LaNi4Pt (space group #65), (221) facet by r²SCAN => surface energy 1.8 J/m2
AgCd2GaS4 (space group #31) by MPB, on r2SCAN+rVV10 with the gap of HSE06 => least pitch of two waveguides at 1550 nm 1788 nm
Y4In3 (space group #148) by r²SCAN => bulk modulus 59 GPa
vysotskite (PdS) (space group P42/m) by r²SCAN => lattice thermal conductivity in its best direction at 300 K by the Boltzmann equation in r2SCAN 23.61 W/(m K), rise in the lattice thermal conductivity in r2SCAN at 300 K with one isotope of each element 9.6 %